First-principles data

An O atom (bonded to 1 Ga and 2 Zn; 3.20 Å from the defect) at an O vacancy holding one H (charge +1; as H on metal; the missing O was bonded to 1 Ga and 2 Zn; nearest metals Ga at 1.9 Å, Zn at 1.9 Å, Zn at 2.5 Å, Ga at 3.3 Å and Zn at 3.4 Å) in amorphous In-Ga-Zn-O (In:Ga:Zn = 1:1:2) was studied in r²SCAN (remark: such values missed their lab check; a learned potential made the glass), where its quadrupole coupling C_Q of ¹⁷O equals 4.69 MHz and its field-gradient asymmetry η equals 0.71.
Within r²SCAN, an O atom (bonded to 2 In, 1 Ga and 1 Zn; to 3 In and 1 Ga without the defect; 2.18 Å from the defect) at an O vacancy (charge 0; the missing O was bonded to 2 Ga and 1 Zn; nearest metals Ga at 1.5 Å, Ga at 1.7 Å, Zn at 2.1 Å, Ga at 3.2 Å and In at 3.5 Å) in amorphous In-Ga-Zn-O (In:Ga:Zn = 10:1:1) (remark: such values missed their lab check; a learned potential made the glass; it may ionize in a larger cell) is found to have a quadrupole coupling C_Q of ¹⁷O of 2.86 MHz and a field-gradient asymmetry η of 0.68.